Calculated properties

| compound | case | method | remark | q (E_VBM ≤ EF ≤ E_CBM, Si₀.₇₅Ge₀.₂₅) [e] |
|---|---|---|---|---|
| Si dangling bond (backed by two O and one Si) with added Br near the interface of SiO2 on Si0.75Ge0.25(110) strained to Si | 1.4 Å into the amorphous SiO2 from interface 1 | HSE06 | one site in one model; shallow levels aren't counted; a lower structure may be missing | 0.00 |